Crystal & System & Functional & Remark & Log10 of the rate constant of crossing the barrier in s⁻¹ (from the adsorbed state, 100 °C) & Log10 of the rate constant of crossing the barrier in s⁻¹ (from the adsorbed state, 200 °C) & Log10 of the rate constant of crossing the barrier in s⁻¹ (from the adsorbed state, 300 °C) & Log10 of the rate constant of crossing the barrier in s⁻¹ (from the adsorbed state, 400 °C) \\
\hline
hydroxylated α-cristobalite SiO2(101) (single silanols, 4.9 OH/nm²) & reaction O-Sn(iPr)(NMe2)2* + H2O → O-Sn(iPr)(NMe2)(OH)* + HNMe2 (co-reactant's ligand exchange; following O-H* + Sn(iPr)(NMe2)3 → O-Sn(iPr)(NMe2)2* + HNMe2; the grafted Sn is bonded to one O of the surface), simulation box cross-sectional area: 1.63 nm2 & transition-state theory on rev-vdW-DF2//r2SCAN+rVV10 & r2SCAN+rVV10 missed its lab check on barriers; the products lie above the transition state & 11.3 & 11.5 & 11.6 & 11.7 \\